[r2SCAN+rVV10] BaP (Pbca): C11 = 58.3 GPa, C12 = 24.8 GPa, C13 = 25.1 GPa, C22 = 63.2 GPa, C23 = 31.3 GPa, C33 = 66.6 GPa